DFT results

L12 LaPb₃
functional: PBE+D3(BJ)
Poisson's ratio (Voigt–Reuss–Hill average): 0.295
polycrystalline longitudinal sound velocity: 2.855 km s⁻¹
transverse elastic wave velocity in the polycrystal: 1.540 km s⁻¹
elastic Debye temperature θ_D: 166.0 K